| crystal | symmetry | functional | result |
|---|---|---|---|
| hexagonal GaCuHf | P-62m | r²SCAN | density 10.94 g/cm³; mean distance to the nearest neighbour 2.564 Å; lattice constant a 6.466 Å; lattice constant c 3.920 Å; mean distance from the Cu site to its 9 nearest neighbours 2.640 Å |
| monoclinic CaCu<sub>2</sub>GeTe<sub>4</sub> | C2 | GGA-PBEsol | density 5.200 g/cm³; mean distance to the nearest neighbour 2.633 Å |
| cubic Mo<sub>4</sub>Cr<sub>3</sub>AlNb<sub>8</sub> | Pm-3m | r²SCAN | density 8.489 g/cm³; mean distance to the nearest neighbour 2.726 Å; lattice constant a 6.352 Å; mean distance from the Cr site to its 8 nearest neighbours 2.735 Å |
| cubic NbCaS<sub>3</sub> | Pm-3m | r²SCAN | density 3.422 g/cm³; mean distance to the nearest neighbour 2.603 Å; lattice constant a 4.809 Å; mean distance from the Ca site to its 12 nearest neighbours 3.400 Å |